Simulation summary

With r²SCAN, we obtain for amorphous Mo56Fe27Zr11W6 (remark: a learned potential made the glass; some cells are partly ordered; this method failed its lab check) a phonon contribution to the thermal conductivity at room temperature of 0.67 W m-1 K-1.

Calculations on a-Ta-Nb-Al-O (cation ratio Ta:Nb:Al = 68:18:14) with r2SCAN+rVV10 (remark: a learned potential made the glass; this method failed its lab check; its conductivities tend to be low) yield a κAF at room temperature of 0.713 W m-1 K-1 and a thermal diffusivity a (T = 300 K) of 0.321 mm²/s.

With r2SCAN+rVV10, we obtain for a-Hf-La-Si-O (cation ratio Hf:La:Si = 60:30:10) (remark: a learned potential made the glass) an average Z*(Hf) of 4.85 e, an average Z*(La) of 4.21 e, an average Z*(O) of -2.43 e and an average Z*(Si) of 3.36 e.

With HSE, we obtain for a Fe-on-Si substitution (Fe_Si) in a-ZrSiO4 (averaged over sites) (remark: this method missed its lab check; a learned potential made the glass; only 3 of 6 sites gave a value) an unrelaxed charge transition level from E_VBM, +1 → 0 in the +1 geometry of 2.70 eV and a vertical defect level below Ec, charge state +1 to 0 of 2.85 eV.

With HSE, we obtain for a Sn-on-Al substitution (Sn_Al) in a-Zr2Al2O7 (averaged over sites) (remark: this method failed its lab check; a learned potential made the glass) a trap level Et − Ev (0/+1) of 3.87 eV, a trap depth Ec − Et (0/+1) of 1.41 eV, a trap level Et − Ev (-1/0) of 3.09 eV, a trap depth Ec − Et (-1/0) of 2.18 eV, a trap level Et − Ev (-1/+1) of 3.48 eV and a trap depth Ec − Et (-1/+1) of 1.79 eV.

With r2SCAN+rVV10, we obtain for a-Al-Ti-Zr-O (cation ratio Al:Ti:Zr = 59:29:12) (remark: a learned potential made the glass; this method failed its lab check; its conductivities tend to be low) a κAF(600 K) of 1.58 W m-1 K-1.

With r2SCAN+rVV10, we obtain for amorphous Sn9Te74S17 (remark: a learned potential made the glass) a density of 5.37 g/cm^3.

With r2SCAN+rVV10, we obtain for amorphous gallium-germanium-tellurium (30 at.% Ga, 38 at.% Ge and 32 at.% Te) (remark: a learned potential made the glass; its conductivities tend to be high) a Cahill-Pohl lower limit to the thermal conductivity at room temperature of 0.43 W m-1 K-1, a glass-limit thermal conductivity from Cahill's formula for T ≫ ΘD of 0.45 W m-1 K-1, a P-wave velocity VP of 3.42 km s⁻¹ and a shear wave velocity of 1.97 km s⁻¹.

Calculations on a-Hf33.7Al4.6O36.4N25.3 with r2SCAN+rVV10 (remark: a learned potential made the glass) yield a specific heat capacity in the harmonic approximation at 500 K of 0.312 J/(g K) and a specific heat capacity in the harmonic approximation at 600 K of 0.323 J/(g K).

Calculations on amorphous Y39Hf38La23 oxynitride with 45% N with r2SCAN+rVV10 (remark: a learned potential made the glass) yield a Cahill-Pohl lower limit to the thermal conductivity at room temperature of 0.77 W m-1 K-1, a glass-limit thermal conductivity from Cahill's formula for T ≫ ΘD of 0.84 W m-1 K-1, a P-wave velocity VP of 4.68 km s⁻¹ and a shear wave velocity of 2.36 km s⁻¹.

With r2SCAN+rVV10, we obtain for a-SiN0.111 (density 2.432 g/cm³) (remark: a learned potential made the glass; this method failed its lab check; its conductivities tend to be low) a κAF at room temperature of 0.757 W m-1 K-1 and a thermal diffusivity a (T = 300 K) of 0.429 mm²/s.

With r2SCAN+rVV10, we obtain for amorphous Al/In/Zn-doped SnO2 (7 cation % Al, 7 cation % In and 7 cation % Zn) (remark: a learned potential made the glass; this method failed its lab check; its conductivities tend to be low) a κAF at room temperature of 0.818 W m-1 K-1 and a thermal diffusivity a (T = 300 K) of 0.329 mm²/s.